{"compound": "rhombohedral LaAuSeTe", "space_group": "R-3m, rhombohedral", "method": "r2SCAN", "computed band gap [eV]": 0.00}